DFT results

At the r²SCAN level, Ga3AlP2Sb2 [P3m1] shows an electronic DOS in a window of about ±0.2 eV centered on the Fermi energy of 0.026 states/eV per atom.
According to mBEEF, Ni3In2Se2 [R-3m] has an electronic DOS in a window of about ±0.2 eV centered on the Fermi energy of 0.483 states/eV per atom.